H migration along the fcc Au Σ11 (113)[1-10] symmetric tilt GB by r2SCAN (remark: this method missed its lab check) => segregation energy from its most stable site in bulk Au (negative if bound) -0.24 eV
clean (111)B surface of GaAs with 2×2 reconstruction, reaction Ga(C2H5)3(g) → Ga(C2H5)2* + C2H5* (dissociative adsorption) at two atoms of one trimer (bare As and bare As), lateral cell area of 1.66 nm² by HSE06-D3(BJ)//r²SCAN+rVV10 (remark: r2SCAN+rVV10 missed its lab check on barriers; other bonds change too) => reverse barrier 0.88 eV
amorphous In-Ga-O with In:Ga = 1:2, Ga atom (bonded to 5 O; 3.97 Å from the defect) at interstitial H (charge -1; as H on metal; nearest metals Ga at 1.6 Å, In at 1.9 Å, Ga at 2.9 Å, Ga at 3.3 Å and In at 3.6 Å) by r2SCAN (remark: not checked against measurements; a learned potential made the glass; usually not the lowest form at this charge; without the cell's charged background, about 0.2 eV higher per unit of positive charge; with the core hole its sign may differ) => initial-state Ga 1s binding-energy shift (relative to its element's mean in the defect-free film) 0.07 eV, initial-state Ga 1s binding-energy shift (relative to the same atom without the defect) -0.03 eV
NH2/NH-terminated β-Si3N4(10-10) (4.5 and 4.5 nm⁻², respectively), etch step (*N)2SiF2 + HF(g) + NH3(g) → (*N)SiF3 + *NH + NH3(g) (HF breaking the Si-N back bond, with NH3 as the proton's relay; once the site has reacted with 1 HF), A = 1.32 nm² per surface cell by HSE06-D3(BJ)//r²SCAN+rVV10 (remark: r2SCAN+rVV10 missed its lab check on barriers; a higher saddle may lie on the way; a lower path may exist; the saddle covers only part of the step) => activation barrier (from the adsorbed state) 1.29 eV